compound & symmetry & system & functional & remark & result \\
\hline
ordered Ta0.8Nb0.2C & I4/mmm, tetragonal & under 8 GPa pressure & PET-OMAD-S (machine-learned potential) & - & volume 10.7 Å³ per atom \\
RhPt2 & P-3m1 & +0.75% biaxial strain in the (0001) plane & DFT (PBE) & without LO-TO splitting & highest zone-center phonon frequency 197 cm⁻¹ \\